Cr4 Cu1 Fe1 Se8 [F4̄3m, cubic] by r2SCAN shifted to the HSE06 gap -> refractive index extrapolated to infinite wavelength 3.69, high-frequency dielectric constant 13.6, refractive index at a wavelength of 589 nm 2.06, threshold energy for direct absorption of 1 per micrometer 1.22 eV, calculated excess of the optical onset over the energy gap 0.64 eV, threshold energy for direct absorption of 10 per micrometer 1.34 eV
Fe1 Sb3 Ti5 [P6₃/mcm, hexagonal] by r²SCAN -> Ti 3d partial density of states at the Fermi level per eV per Ti atom 1.00, Fe 3d partial density of states at the Fermi level per eV per Fe atom 0.43, Sb 5s partial density of states at the Fermi level per eV per Sb atom 0.010, Sb 5p partial density of states at the Fermi level per eV per Sb atom 0.086
Ca1 Ge2 N4 Sr1 [I4̄, tetragonal] by r²SCAN -> 16 component of the elastic stiffness tensor in Voigt notation -5.4 GPa
Nb2 Pd6 Ru1 [C2/m, monoclinic] by r²SCAN -> λ at the reflectance dip 470 nm, R_min at the reflectivity dip 60 %
EuMnI4 [P2/m] by r2SCAN+U+rVV10 shifted to the HSE06 gap -> calculated excess of the optical onset over the energy gap 0.03 eV, threshold energy for direct absorption of 10 per micrometer 3.21 eV, direct absorption coefficient at 589 nm 0.00 per μm, η_max of an ideal 0.5 μm thick solar cell (direct transitions only) 10.3 %
Ag1 Au1 Pd1 Sn2 [P4/nmm, tetragonal] by r²SCAN -> electric field gradient V_zz at Pd -2.84 ×10²¹ V/m², η_Q(Pd) 0.00, magnitude of the Pd quadrupole coupling constant 45.3 MHz, highest zero-field quadrupole resonance frequency of the Pd nuclei 13.6 MHz, electric field gradient V_zz at Ag 2.43 ×10²¹ V/m², η_Q(Ag) 0.00
Al2 Hf1 Mn1 [Cmcm, orthorhombic] by r²SCAN -> spectral reflectance R(λ) at 450 nm 53 %, spectral reflectance R(λ) at 550 nm 53 %, spectral reflectance R(λ) at 633 nm 56 %, spectral reflectance R(λ) at 650 nm 56 %
Mg6In2N [P4/mmm] by r²SCAN -> Mg–N nearest-neighbor distance 2.11 angstrom, Mg–In nearest-neighbor distance 3.03 angstrom